First-principles data

When hexagonal LuCdGa in No. 186 is calculated with r²SCAN, the incompressibility is 77 GPa.